Simulation summary

According to r²SCAN, Hf2GeSiO8 (space group I-4) (+1.5% biaxial strain in the (001) plane) has a strain normal to the (001) plane of -1.232 %. At the r²SCAN level, ZnPt6Sb (space group P4/mmm) (-2.4% biaxial strain in the (001) plane) shows a strain normal to the (001) plane of 3.032 %. At the r²SCAN level, TaNb9 (space group P4/mmm) (+1% biaxial strain in the (001) plane) shows a strain normal to the (001) plane of -1.218 %. According to HSE, CuGaSnSe4 (space group I-4) (-1% biaxial strain in the (001) plane) has a strain normal to the (001) plane of 0.950 %. According to r²SCAN, TiAl3-type InPd3 (space group I4/mmm) (-3% biaxial strain in the (001) plane) has a strain normal to the (001) plane of 4.652 %. According to r²SCAN, NiMo2 (space group I4/mcm) (+0.8% biaxial strain in the (001) plane) has a strain normal to the (001) plane of -0.774 %. According to rev-vdW-DF2, PbSnSeTe (space group P4/nmm) (-0.75% biaxial strain in the (001) plane) has a strain normal to the (001) plane of 0.046 %. At the GGA-PBEsol level, BeZnTe2 (space group P-4m2) (-1.5% biaxial strain in the (001) plane) shows a strain normal to the (001) plane of 1.435 %. At the GGA-PBEsol level, Pt3Mn (space group P4/mmm) (+1.6% biaxial strain in the (001) plane) shows a strain normal to the (001) plane of -1.755 %. According to GGA-PBEsol, Sn4Ti2SrBaO12 (space group I4mm) (+2% biaxial strain in the (001) plane) has a strain normal to the (001) plane of -2.570 %. At the r²SCAN level, CuNi2Ru3 (space group P4mm) (-2.25% biaxial strain in the (001) plane) shows a strain normal to the (001) plane of 3.107 %. At the r²SCAN level, RuCaSr2O6 (space group I4/m) (-2.4% biaxial strain in the (001) plane) shows a strain normal to the (001) plane of 1.720 %. According to HSE, MoSrS4 (space group I41/amd) (+4.5% biaxial strain in the (001) plane) has a strain normal to the (001) plane of -1.567 %. At the r²SCAN level, Nb5BaO8 (space group P4/m) (+1.5% biaxial strain in the (001) plane) shows a strain normal to the (001) plane of -0.423 %. According to GGA-PBEsol, Mn2Ir2Co2GaSi (space group P-4m2) (-0.75% biaxial strain in the (001) plane) has a strain normal to the (001) plane of 1.118 %. At the r²SCAN level, Bi3Hg4K (space group P4/mmm) (-4.5% biaxial strain in the (001) plane) shows a strain normal to the (001) plane of 9.226 %.